Formula; Space group; Functional; Result
CrNbSe4S; P21/m, No. 11; r2SCAN+rVV10; mean atomic volume 21 Å^3/atom
KSrPSe4; P21/m; r2SCAN+rVV10; "number of electrons in occupied 3p states per K atom 6.0; centre of gravity of the occupied K 3p states with respect to the top of the valence band -13.39 eV; number of electrons in occupied 3p states per P atom 3.0; number of electrons in occupied 4p states per Se atom 4.8; centre of gravity of the occupied Se 4p states with respect to the top of the valence band -1.84 eV"
Cr2MnAl; Immm, No. 71; DFT-r2SCAN; "magnitude of e²qQ/h at the Mn site 17.1 MHz; frequency of the uppermost Mn NQR line 4.91 MHz; Vzz at the Al nucleus 0.82 ×10²¹ V/m²; η of the EFG at Al 0.40; magnitude of e²qQ/h at the Al site 2.92 MHz; frequency of the uppermost Al NQR line 0.851 MHz"
La5PdSe8; I-4, No. 82; r2SCAN+rVV10; "electron mass m* in the basal (ab) plane 5.9 m_e; electron effective mass along c 24 m_e"